First-principles data

EAM (force field) predicts that NiAgCu4Al2 (R3m) (+0.8% uniaxial strain along [11-20]) has a strain energy Es of -0.099 meV atom⁻¹ and a uniaxial tensile stress (negative in compression) of -0.156 GPa.
MACE-MPA-0 (machine-learned potential) gives MnP-type PtGe (biaxial ε∥ = +0.8%, (001) plane) a strain energy Es of 1.217 meV atom⁻¹ and an avg. in-plane stress (+ = tension) of 1.439 GPa.
GFN1-xTB (tight binding) gives PtS2 (P-3m1, No. 164) (biaxial ε∥ = +2%, (0001) plane) a strain energy Es of 2.146 meV atom⁻¹ and an avg. in-plane stress (+ = tension) of 1.356 GPa.
PET-OMat-S (machine-learned potential) gives La8Te (P-62m, No. 189) (biaxial ε∥ = +4.5%, (11-20) plane) a strain energy Es of 18.74 meV atom⁻¹ and an avg. in-plane stress (+ = tension) of 1.726 GPa.
PET-MAD-S 1.6 (machine-learned potential) predicts that sinoite (Si2N2O) (ε_biax = -2.4% in the (001) plane, all other strains zero) has a strain energy Es of 13.25 meV atom⁻¹ and an avg. in-plane stress (+ = tension) of -7.131 GPa.
rVV10 gives GeBiGa3Te7 (P3m1, No. 156) (ε_biax = +1.5% in the (0001) plane, all other strains zero) a strain energy Es of 3.684 meV atom⁻¹ and an avg. in-plane stress (+ = tension) of 1.236 GPa.
PBE gives GeSi4 (Cm, No. 8) (biaxial ε∥ = +0.5%, (100) plane) a strain energy Es of 0.601 meV atom⁻¹ and an avg. in-plane stress (+ = tension) of 0.924 GPa.
MACE-MPA-0 (machine-learned potential) predicts that tetragonal BaNi2As2 (I4/mmm) (+3% uniaxial strain along [001]) has a strain energy Es of 1.716 meV atom⁻¹ and a uniaxial tensile stress (negative in compression) of 0.830 GPa.
GFN1-xTB (tight binding) gives 2H-WSe2 (P63/mmc) (+1.2% biaxial strain in the (0001) plane) a strain energy Es of 3.356 meV atom⁻¹ and an avg. in-plane stress (+ = tension) of 2.338 GPa.
CHGNet 0.3.0 (machine-learned potential) predicts that Ti2WNbO8 (Cm, No. 8) (ε_biax = +1% in the (001) plane, all other strains zero) has a strain energy Es of 2.370 meV atom⁻¹ and an avg. in-plane stress (+ = tension) of 2.653 GPa.
SevenNet-l3i5 (machine-learned potential) gives HgCdSeTe (P3m1, No. 156) (biaxial ε∥ = -1%, (0001) plane) a strain energy Es of 1.332 meV atom⁻¹ and an avg. in-plane stress (+ = tension) of -0.639 GPa.
GFN1-xTB (tight binding) gives zinc blende SiGe (sheared by +3.6% between the [110] and [001] axes) a strain energy Es of 4.617 meV atom⁻¹ and a shear stress σs of 1.746 GPa.